First-principles data

Task: estimate the GGA-PBEsol result for a neutral Sn vacancy in YRh3Sn2 in P6mm (36-atom cell, from the pure elements).
Answer: energy of formation 3.56 eV

Q: What does WC give for a neutral vacancy on the indium sublattice (site 4 of 5) in trigonal ScIn$_5$N$_6$ in P3m1 (36-atom supercell, elemental reference states) (remark: doubtful: it includes the strain energy of another functional's geometry)?
A: The energy of formation is 6.39 eV.

Task: estimate the r²SCAN result for a neutral vacancy on the phosphorus sublattice (next to 6 Ru and 3 Zr) in trigonal ZrRuP in P31m (27-atom supercell, elemental reference states).
Answer: energy of formation 2.16 eV

Task: estimate the r²SCAN+D3(BJ)-ATM result for a neutral germanium self-interstitial in triclinic La$_6$Ge$_2$AsTe$_3$ in P$\bar{1}$ (36-atom supercell, elemental reference states) (remark: doubtful: it includes the strain energy of another functional's geometry).
Answer: energy of formation 1.58 eV

Task: estimate the PET-OMat-S (machine-learned potential) result for neutral selenium on the molybdenum site (site 3 of 4) in monoclinic ordered MoSe$_{1.25}$Te$_{0.75}$ in Pm (24-atom supercell, elemental reference states) (remark: doubtful: it includes the strain energy of another functional's geometry).
Answer: energy of formation 3.98 eV

Task: estimate the GGA-PBEsol result for neutral tin on the silicon site (next to 1 Ge, 2 Si and 1 Sn) in monoclinic ordered Si$_{0.5}$Ge$_{0.4}$Sn$_{0.1}$ in C2 (40-atom supercell, elemental reference states).
Answer: energy of formation 0.33 eV

Q: What does SevenNet-0 (machine-learned potential) give for a neutral vacancy on the sulfur sublattice (site 1 of 3) in monoclinic TiSn$_3$S$_6$Se$_2$ in C2 (24-atom supercell, elemental reference states)?
A: The energy of formation is 0.70 eV.

Q: What does PET-OMat-S (machine-learned potential) give for a neutral vacancy on the antimony sublattice in rhombohedral K$_3$Ag$_3$Sb$_2$ in R$\bar{3}$m (32-atom supercell, elemental reference states)?
A: The energy of formation is 1.75 eV.